Ta replacing Nb (Ta_Nb) in trigonal NbWSe3Te in P3m1, trigonal (1 out of 4) was studied in DFT-PBEsol (remark: doubtful: it includes the strain energy of another functional's geometry), where its substitution energy equals 0.26 eV.